Tl4ZrS4 [P-421c]
functional: r²SCAN
E<sub>f</sub>: -0.87 eV per atom

BaLu<sub>2</sub>O<sub>4</sub>(1 0 0) surface [Pnma, orthorhombic]
functional: the study of adsorption in HSE06 (starting from r2SCAN's structures)
hybrid-DFT (HSE06) adsorption energy for *F: -0.24 eV

chalcopyrite-type silver iron sulfide(1 0 0) surface
functional: the study of adsorption in HSE06 (starting from r2SCAN's structures)
E<sub>ads</sub> of CO (HSE06): 0.06 eV

PdHf<sub>2</sub>Te<sub>2</sub> [I4/mmm, tetragonal]
functional: r2SCAN+rVV10
compression modulus: 48 GPa

Li<sub>2</sub>ZnSiSe<sub>4</sub>(1 0 1) surface [I-42m, tetragonal], against: water
functional: r2SCAN+rVV10
remark: about 1.9 eV less on a face of like energy
IE (semilocal DFT): 6.00 eV
semilocal EA: 3.73 eV

aluminium fluoride [P2<sub>1</sub>/m, monoclinic]
functional: HSE06
calculated energy band gap: 10.20 eV
observed: AlF3 (R-3c): band gap = 11.0 eV (approximate value)

niobium diselenide [P6<sub>3</sub>/mmc, hexagonal]
functional: vdW-DF-cx
E<sub>f</sub>: -0.88 eV per atom

NaSrSb(11-20) surface [P-62m, hexagonal]
functional: r²SCAN
remark: may be polar
surface energy: 0.65 J m-2

IrPS [P2<sub>1</sub>3, cubic]
functional: r²SCAN
electronic part of the relative permittivity at the r²SCAN level: 12.96

Li8Cd4InSn2SbTe16 [Pm], interstitial Ag
functional: r²SCAN
remark: with one Li atom pushed out of its site
volume change on inserting one Ag atom: 11.8 Å^3

Sc2In2C [P-3m1]
functional: r2SCAN+rVV10
compression modulus: 85 GPa

W<sub>10</sub>Ge<sub>2</sub>C<sub>9</sub> [P-6m2, hexagonal]
functional: r²SCAN
mass density: 14.68 g cm⁻³
energy above the lowest-energy combination of other phases: 92 meV per atom
crystal binding energy relative to isolated atoms: 7.49 eV per atom
N(E<sub>F</sub>): 0.23 per eV per atom

NaAlSiTeSe<sub>2</sub>S [P1, triclinic]
functional: r2SCAN+rVV10
net spin moment: 0.00 Bohr magnetons per atom

ThPd<sub>5</sub>Ga<sub>2</sub> [I4/mmm, tetragonal]
functional: r²SCAN
compression modulus: 153 GPa

WSi2P2 [P63/mmc], (10-13) surface
functional: r²SCAN
surface energy: 1.22 J m-2

NaHf<sub>5</sub>Ti<sub>2</sub>Si<sub>7</sub>Te<sub>7</sub> [Cc, monoclinic]
functional: r²SCAN
cell volume per atom: 24.4 Å^3/atom

Tl<sub>2</sub>MgS<sub>2</sub> [Ibam, orthorhombic]
functional: r2SCAN+rVV10
cell volume per atom: 26.7 Å^3/atom

Li<sub>2</sub>H<sub>4</sub>SeO<sub>6</sub> [C2/m, monoclinic]
functional: r2SCAN+D4
compression modulus: 57 GPa

MgAl4N4 [R-3m]
functional: r²SCAN
calculated energy band gap: 1.32 eV

Ta<sub>2</sub>Co<sub>5</sub>Rh [P4/mmm, tetragonal]
functional: r²SCAN
maximum local magnetic moment: 1.13 μB
μ_0M_s: 0.43 T
absolute spin polarisation at the Fermi level: 91 %
energy of the lowest non-ferromagnetic order relative to the ferromagnetic state: 9 meV per magnetic atom

TiCoIr<sub>6</sub> [Fm-3m, cubic]
functional: r²SCAN
cell volume per atom: 13.9 Å^3/atom

olivine-type beryllium aluminate
functional: r²SCAN
mass density: 3.71 g cm⁻³
energy above the lowest-energy combination of other phases: -16 meV per atom
crystal binding energy relative to isolated atoms: 6.42 eV per atom
observed: density = 3.71 g/cm³ (chrysoberyl)

Lu15AgTi16O56 [C2/m]
functional: r²SCAN
net spin moment: 0.00 Bohr magnetons per atom

1T-niobium ditelluride
functional: optB86b-vdW
E<sub>f</sub>: -0.42 eV per atom